With transition-state theory on HSE06-D3(BJ)//r2SCAN+rVV10, we obtain for the reaction O-H* + MoCl5 → O-MoCl4* + HCl at a full inhibitor layer of trimethoxy(propyl)silane (bound by Si(nPr)(OMe)3 + H* → SiC5H13O2* + CH4O; 2.8 per nm²), less one molecule per cell, on amorphous SiO2 with 4.1 OH per nm² (1.45 nm² cell, gas at 10 Pa) (remark: not checked against measurements; one patch of a glass that a learned potential made; the slab has a lower form; with estimated vibrations) a lg(r_net / s⁻¹) per site, competing pathways excluded, T = 250 °C of 0.4, a lg(r_net / s⁻¹) per site, competing pathways excluded, T = 400 °C of 0.1 and a lg(r_net / s⁻¹) per site, competing pathways excluded, T = 550 °C of -0.1. Calculations on Hf(NEtMe)4 adsorbed on bare β-Ga2O3(010) (molecularly adsorbed at 0.49 per nm²) with HSE06-D3//r2SCAN+rVV10 (remark: not checked against measurements; partly dissociated, with a bond stretched by over 18%; the surface is metastable, as it has a lower form; a bond of the surface opens) yield an adsorbate binding energy Eb (more negative = stronger binding) of -5.23 eV. Calculations on wurtzite AlN with Ca on 8.33% of the cation sites and Ge on 8.33% of the cation sites (stress-free, one quasi-random Al40Ca4Ge4N48 cell, single domain) with HSE06 (remark: the same calculation in r2SCAN+rVV10 missed its lab check) yield a d33 of 6.0 pm/V, a d31 of -2.5 pm/V, a d15 of -3.6 pm/V and a d33,f (clamped film, along c) of 4.36 pm/V. With PBEsol ΔSCF on HSE06 geometries, we obtain for a Si atom (bonded to 3 Si at 2.38 to 2.40 Å; 3.7 Å from the defect's centre; 3.2 Å into the Si from the interface) at a Si vacancy (charge -2; 0.6 Å into the Si from the interface) in a stack of Si(001)–Si₄O₅N₂ interface (remark: atoms' shifts narrowly missed their lab check; one small model of the interface; atoms move off their sites; the frozen core made Si's shifts 12% too large in test molecules) a contribution of final-state screening to the silicon 2p XPS shift compared with the same atom without the defect of -0.14 eV. Calculations on the aqueous equilibrium [La(OH)2(H2O)5]⁺ ⇌ [La(OH)3(H2O)4] + H⁺ with ωB97M-V/SMD//B3LYP-D4 with no outer waters and a literature proton hydration energy (remark: this method missed its lab check; the method's mean absolute error on like measurements is 4.1 log units) yield a −log₁₀ Ka (T = 25 °C) of 14.8 and a standard free energy of reaction (ΔG°_r, 25 °C) of 84.4 kJ mol⁻¹. Calculations on the etch step *PtO + *O → PtO2(g) (the Pt is an adatom, and takes O from the terrace) on Pt(111) at a terrace loading of 3.7 O/nm² (1.07 nm² slab cell) with rev-vdW-DF2//r2SCAN+rVV10 (remark: not checked against measurements; its electronic state is in doubt) yield a reaction energy to the separated products of 1.54 eV. Calculations on the point defect S_Si in diamond cubic silicon (q = +1, spin S = 1/2) with r2SCAN + T-matrix (remark: not checked against measurements; leaves out scattering by the defect's spin or reorientation) yield a frequency of resonant phonon scattering of 2.3 THz. With r2SCAN molecular dynamics, we obtain for the recoil ejection of HfF from the surface of initially bare monoclinic HfO2(-111), then modified (O replaced by 2 F: 5.3 per nm²) (kick along the outward normal to the group HfF as a whole, which has 3 Hf-O and 4 Hf-F bonds to the surface and whose Hf lies 1.86 Å below the highest atom, 1.31 nm² cell at 0 K, one trajectory after a recoil of 20.54 eV) (remark: may be off, as the trajectory didn't conserve energy well) a HfF kinetic energy perpendicular to the surface at 13.13 fs of 19.39 eV, a HfF kinetic energy perpendicular to the surface at 23.66 fs of 17.32 eV, a HfF kinetic energy perpendicular to the surface at 37.04 fs of 13.94 eV, a HfF kinetic energy perpendicular to the surface at 51.36 fs of 10.20 eV, a HfF kinetic energy perpendicular to the surface at 68.49 fs of 7.00 eV and a HfF kinetic energy perpendicular to the surface at 88.5 fs of 5.06 eV. Calculations on an N atom (in C8H23HfN4; bonded to 2 C and Hf) of reacted Hf(NMe2)4 (split into C8H23HfN4 (on W) and H (on W)) on uncovered (110) face of tungsten (areal coverage of 0.88 per square nanometer) with r2SCAN ΔSCF on r2SCAN+rVV10 geometries (remark: not checked against measurements; other products may be lower) yield an initial-state term of the nitrogen 1s core-level shift (CLS) after adding the adsorbate-free surface's work function, taking nitrogen bonded to 2 C and Hf in an isolated Hf[N(CH₃)₂]₄ molecule as zero of 1.71 eV. Calculations on the reaction SiH3Cl → SiH3* + Cl* on pristine Ge(100) with tilted dimers in a p(2×2) arrangement (cell footprint 1.28 nm², gas pressure set to 10 Pa) with transition-state theory on HSE06-D3(BJ)//r2SCAN+rVV10 (remark: r2SCAN+rVV10 missed its lab check on sticking probabilities; a by-product's leaving isn't counted; a lower path may exist; the product can fall back, so it assumes a further step that takes 1 s) yield a lg(r_net / s⁻¹) per site, competing pathways excluded, T = 150 °C of 3.3, a lg(r_net / s⁻¹) per site, competing pathways excluded, T = 250 °C of 2.2, a lg(r_net / s⁻¹) per site, competing pathways excluded, T = 350 °C of 0.2 and a lg(r_net / s⁻¹) per site, competing pathways excluded, T = 450 °C of -1.3. Calculations on the reaction Hf(NMe2)4 → C8H23HfN4* + H* (by C-H scission; Hf(NMe2)4 = tetrakis(dimethylamido)hafnium) at a full inhibitor layer of trimethoxy(propyl)silane (bound by Si(nPr)(OMe)3 → SiC5H13O2* + CH2O* + ½ H2; 2.0 per nm²), less one molecule per cell, on clean (110) facet of Mo (cell footprint 1.54 nm², gas pressure set to 10 Pa) with transition-state theory on optB88-vdW//r2SCAN+rVV10 (remark: not checked against measurements; with estimated vibrations) yield an Arrhenius activation energy of the surface reaction starting from the adsorbed state at 250 °C of 0.37 eV, a decadic logarithm of the rate coefficient in s⁻¹ for reaction out of the adsorbed state at 250 °C of 9.6, a common logarithm of the rate coefficient for the reverse process (per second) at 250 °C of 2.6 and a log10 of the reaction probability at 250 °C of -4.0. Calculations on the gas-phase dissociation SnMe(CF3)⁻ → Sn(CF3)⁻ + CH3 with ωB97M-V//ωB97X-D3(BJ) (remark: not checked against measurements) yield a ΔE of dissociation at 0 K of 2.26 eV.